Calculated properties

According to transition-state theory on ωB97M-V//r2SCAN+rVV10, the reaction N-H* + AlCl3 → N-AlCl2* + HCl on a-Si3N4 surface bearing 4.3 NH2 groups and 4.3 NH groups per nm² (at a gas pressure of 10 Pa, in a 1.16 nm² simulation cell) (remark: not checked against measurements; its edge-sharing tetrahedra may be unusually reactive; one patch of a glass that a learned potential made; the adsorbed by-product has given its proton to another atom; the slab has a lower form) has an Arrhenius activation energy for product desorption into the gas phase at 250 °C of 0.68 eV and a log10[k_des(product) (s⁻¹)] at 250 °C of 9.9. At the transition-state theory on HSE06-D3(BJ)//r2SCAN+rVV10 level, the reaction [C4H10O3P]* + Ru(tmm)(CO)3 → [C4H10O3P]Ru(tmm)(CO)2* + CO (Ru(tmm)(CO)3 = tricarbonyl(trimethylenemethane)ruthenium) at a full inhibitor layer of butylphosphonic acid (bound by BuPO3H2 + OH* → PC4H10O3* + H2O; 3.4 per nm²) on amorphous SiO2 with 4.1×10¹⁴ OH/cm² (at a gas pressure of 10 Pa, in a 1.45 nm² simulation cell) (remark: not checked against measurements; one patch of a glass that a learned potential made; the slab has a lower form; with estimated vibrations) shows an Arrhenius activation energy for product desorption into the gas phase at 250 °C of 0.33 eV and a log10[k_des(product) (s⁻¹)] at 250 °C of 12.0. According to transition-state theory on HSE06-D3(BJ)//r2SCAN+rVV10, the reaction [C6H6N]* + HfI4 → I* + [C6H6N]HfI3 at a full inhibitor layer of aniline (bound by aniline + OH* → C6H6N* + H2O; 4.2 per nm²) on amorphous HfO2 with 6.7×10¹⁴ OH/cm² (at a gas pressure of 10 Pa, in a 1.19 nm² simulation cell) (remark: not checked against measurements; one patch of a glass that a learned potential made; with estimated vibrations) has an Arrhenius activation energy for product desorption into the gas phase at 250 °C of 1.16 eV and a log10[k_des(product) (s⁻¹)] at 250 °C of 8.5. According to transition-state theory on HSE06-D3(BJ)//r2SCAN+rVV10, the reaction O-H* + MoOCl4 → O-MoOCl3* + HCl on amorphous Al2O3 with 7.2×10¹⁴ OH/cm² (at a gas pressure of 10 Pa, in a 1.11 nm² simulation cell) (remark: not checked against measurements; one patch of a glass that a learned potential made; other bonds change too; the slab has a lower form) has an Arrhenius activation energy for product desorption into the gas phase at 250 °C of 0.45 eV and a log10[k_des(product) (s⁻¹)] at 250 °C of 10.1. According to transition-state theory on r2SCAN+rVV10, the reaction O-H* + HfI4 → O-HfI3* + HI on amorphous Ta2O5 with 4.7×10¹⁴ OH/cm² (at a gas pressure of 10 Pa, in a 1.27 nm² simulation cell) (remark: not checked against measurements; one patch of a glass that a learned potential made; the slab has a lower form) has an Arrhenius activation energy for product desorption into the gas phase at 250 °C of 0.49 eV, a log10 A (s⁻¹) for desorption of the gaseous product at 250 °C of 15.1 and a log10[k_des(product) (s⁻¹)] at 250 °C of 10.4.